First-principles data

one Zn atom dissolved in the fluorosilicate dielectric (SiOF) with 7% F, charge state q = 0, lowest-energy site per supercell, averaged over supercells by r²SCAN (remark: the glass is a bond-switching model) -> Bader charge of Zn 0.10 e, net spin moment 0 μB